Calculated properties

[PBE0-D3(BJ)//ωB97X-D3(BJ)] gas-phase PtBr⁺ production via e⁻ + PtBr(CO) → PtBr⁺ + CO + 2e⁻ (remark: not checked against measurements): thermochemical threshold Eth(0 K) = 12.00 eV
[PBE0-D3(BJ)//ωB97X-D3(BJ)] process e⁻ + GeCl(OH)2 → GeCl(OH) + OH⁻ (dissociative attachment, gas phase) (remark: not checked against measurements): thermochemical threshold Eth(0 K) = 0.51 eV
[r2SCAN+rVV10] WF6 adsorbed on 4H-SiC(0001), with one OH on each top Si atom, coverage 1.02 per nm², intact (remark: an idealized termination): minimum non-bonding separation of adsorbate F from surface H = 2.22 Å, largest Δr(W–F) upon adsorption = 0.003 Å
[HSE06 hybrid DFT] oxygen vacancy in amorphous mixed In–Ga oxide, metal ratio In:Ga = 2:1, average over 9 sites with 2 In + 1 Ga around the O site, EF at the CBM, relative to ½O2 (remark: a learned potential made the glass; not checked against measurements): formation energy in charge state +2 = 2.30 eV
[HSE06 (partly with r2SCAN force constants) + T-matrix and Boltzmann transport] MgO (space group Fm-3m), Au on Mg's site, charge +1, 2 unpaired electrons, no free-carrier scattering, 1e20 defects/cm³ (remark: the same calculation in r2SCAN missed its lab check on dopants that give free carriers; the defect's scattering is probably a little low; leaves out scattering by the defect's spin or reorientation): mean phonon-defect scattering rate at 2 THz (force-constant perturbation only) = 0.089 ns⁻¹, mean phonon-defect scattering rate at 3 THz (force-constant perturbation only) = 0.48 ns⁻¹, mean phonon-defect scattering rate at 4 THz (force-constant perturbation only) = 1.6 ns⁻¹, mean phonon-defect scattering rate at 6 THz (force-constant perturbation only) = 7.9 ns⁻¹, mean phonon-defect scattering rate at 8 THz (force-constant perturbation only) = 33 ns⁻¹, mean phonon-defect scattering rate at 12 THz (force-constant perturbation only) = 150 ns⁻¹
[r2SCAN meta-GGA] monoclinic ZrO2, complex of a N dopant on an O site and a Ge dopant on a Zr site, charge +3, at a 3-fold site of O, C1 symmetry, local vibrational mode: the only one (remark: its lab check passed, but had no case like this): vibrational frequency in the harmonic approximation = 1000 cm^-1, harmonic wavenumber after ¹⁴N → ¹⁵N isotopic substitution at the defect N atom = 982 cm^-1, harmonic wavenumber after ¹⁶O → ¹⁸O isotopic substitution of one oxygen atom 1.40 Å from the defect's nitrogen = 984 cm^-1
[r2SCAN meta-GGA] a-InGaZnO (In:Ga:Zn = 4:2:3), O atom (bonded to 2 Ga and 1 Zn; to 1 In, 1 Ga and 1 Zn without the defect; 3.33 Å from the defect) at an O vacancy (charge +2; the missing O was bonded to 2 In, 1 Ga and 1 Zn; nearest metals Zn at 1.8 Å, Ga at 2.5 Å, In at 2.6 Å, In at 2.7 Å and Zn at 3.5 Å) (remark: such values missed their lab check; a learned potential made the glass; the structure isn't a minimum in HSE06): oxygen-17 quadrupolar coupling C_Q = 4.53 MHz, electric-field-gradient (EFG) asymmetry η = 0.34
[HSE06 on r2SCAN+rVV10 geometries] cubic zinc-blende AlN with 16.7% of the cations substituted by La, σ = 0, single SQS configuration, Al40La8N48 (remark: not checked against measurements): energy relative to the wurtzite-type (B4) structure = 148.9 meV per formula unit